First-principles data

compound & case & method & remark & Arrhenius activation energy referenced to the adsorbed state at 250 °C [eV] & lg(k/s⁻¹) for the reaction starting from the adsorbed state, 250 °C & log10 of the rate constant of the reverse reaction in s⁻¹ at 250 °C & log10 of the reaction probability at 250 °C \\
\hline
non-crystalline SiO$_2$ with 4.1 surface OH groups per square nanometer & reaction O-H* + Hf(NMe2)4 → O-Hf(NMe2)3* + HNMe2 (Hf(NMe2)4 = tetrakis(dimethylamido)hafnium) at a full inhibitor layer of butyl(dimethylamino)dimethylsilane (bound by SiMe2(nBu)(NMe2) + H* → SiC6H15* + C2H7N; 2.1 per nm²), 1.45 nm² cell, gas at 10 Pa & transition-state theory on optB88-vdW//r²SCAN+rVV10 & not checked against measurements; from a constrained structure, not a true saddle; one patch of a glass that a learned potential made; the slab has a lower form; the true top may be higher; with estimated vibrations & 1.15 & -1.2 & 1.6 & -10.1 \\